First-principles data

DFT-r2SCAN run on Sr5CaZn6 (C2/m), Hf substituting for Sr (site 3 of 3), 1 in 15 finished: N(E) within ~0.4 eV of EF = 0.694 states/eV per atom
SG4 run on Mo8 P5 (Pm, monoclinic), V_P^× defect (site 3 of 5), 26-atom simulation cell finished: N(E) within ~0.4 eV of EF = 0.660 states/eV per atom
BEEF-vdW run on Pd5 Ti3 (P4/mmm, tetragonal), Cd_Ti defect (next to 10 Pd and 4 Ti), substitution level 1/12 finished: N(E) within ~0.4 eV of EF = 0.859 states/eV per atom
HISS run on Cu2 Nb1 (P6/mmm, hexagonal) (remark: doubtful) finished: N(E) within ~0.4 eV of EF = 0.259 states/eV per atom